At the r2SCAN+SOC level, the (110) facet of GeSiC [I41md] (4.7 Å thick) shows an ionization energy of 3.9 eV. At the PBEsol level, Hf substituting for Ti (site 4 of 5) in Ti5GeSi2 [Ama2] (1 in 20) shows a unit-cell edge length a of 5.109 Å, a unit cell dimension b of 7.427 Å, a unit-cell parameter c of 12.97 Å, an average distance from the impurity site to the 15 nearest atoms of 3.017 Å and an atomic volume change ΔΩ/Ω0 of 0.877 %. According to LDA, the (001) facet of TaPd2 [I4/mmm] (8.4 Å thick) (remark: doubtful: it includes the strain energy of another functional's geometry) has an E_surf of 2.5 J m-2. At the PET-OMat-S (machine-learned potential) level, RbNaTeBr6 [P312] shows a ΔHf of -1.1 eV atom⁻¹. At the PBEsol level, the (311) facet of Cr [Im-3m] (4.7 Å thick) (remark: doubtful) shows an average nearest-neighbor distance of 2.303 Å, an extent of the slab's atomic coordinates along the surface normal of 4.002 Å and a minimum interatomic distance of 2.293 Å. According to r2SCAN, the (110) facet of Co2PtCu2 [Immm] (4.2 Å thick) has an E_surf of 1.7 J m-2. At the SOGGA level, the (0001) facet of NiAu4Sn10 [R-3m] (19.9 Å thick) (remark: doubtful: it includes the strain energy of another functional's geometry) shows an E_surf of 0.5 J m-2. According to r2SCAN, ScZrNi4Al2 [P-6m2] has an electronic density of states near the Fermi level (within about 0.4 eV) of 0.632 states/eV per atom. According to TM, substitutional W on the Ta site (site 2 of 2) in Ti3Ta2NbRu6 [P4mm] (1-in-4 replacement) (remark: doubtful: it includes the strain energy of another functional's geometry) has a substitutional energy of 1.3 eV. According to v2-sregTM, HfRhPtIn [I-4m2] has a calculated band gap Eg of 0.0 eV. According to HSE12, the (110) surface of Fe4GaAl5 [P4/mmm] (8.2 Å film) (remark: doubtful) has a work function of 4.3 eV. According to r2SCAN0, LiNbO3-type ZnGeO3 has a calculated maximum gap around the Fermi energy of 4.919 eV and a calculated energy gap between occupied and unoccupied states of 4.919 eV.